Computed values

At the r2SCAN+rVV10 level, cubic LiGa (111) grown on rhombohedral Zn2SiO4 (21-31) shows a shortest distance across of 1.80 Å and an interface dipole of -1.56 eV.